TiAl2 (space group Pmmn), (010) surface, 9.4 Å film; r²SCAN; work function: 4.0 eV
(110) Heusler TiCo2Sn surface (space group Fm-3m), 8.5 Å film; LDA (remark: doubtful); work function: 4.2 eV